Calculations on a neutral Ag-on-Pt antisite (next to 5 Ag and 7 Pt) in Pt7Ag5 (space group P2/m) (24-atom cell, Pt-rich) with r2SCAN+SOC (remark: doubtful: it includes the strain energy of another functional's geometry) yield a defect formation energy of -0.2 eV. Calculations on In_Zr[0] in InZr4Ge (space group P4/mcc) (24-atom simulation cell, with respect to the elemental phases) with r2SCAN+D3(BJ) yield a defect formation energy of 0.9 eV.